Computed values

With PET-OMat-S (machine-learned potential), we obtain for GaIn5P6 (#156) a lowest q = 0 optical phonon frequency ν_opt (minus sign if imaginary) of 35.27 cm-1.
Calculations on Ni3Tl2Se4 (#69) (+2.4% shear strain between [010] and [100]) with hybrid DFT (HSE06) yield a calculated band gap of 0.94 eV.
With DFT (PBEsol), we obtain for WCo3 (Pm-3n) (spins alternating (111) planes) a calculated band gap of 0.00 eV.
With PET-OMAD-S (machine-learned potential), we obtain for WZrSe2Te2 (#164) (remark: doubtful: it includes the strain energy of another functional's geometry) an enthalpy of formation of -0.48 eV per atom.